We ran PBE on Ni2Ge [P63/mmc] and found that its volume per atom is 12.0 A^3/atom.
We ran PBEsol on TaNb3P4 [C2] (remark: without LO-TO splitting) and found that its highest-frequency Γ mode without LO–TO splitting is 410 cm⁻¹.